Q: What does r2SCAN meta-GGA give for tetragonal PtPd6Ni [P4/mmm]?
A: The magnetic moment is 0.44 μB/atom.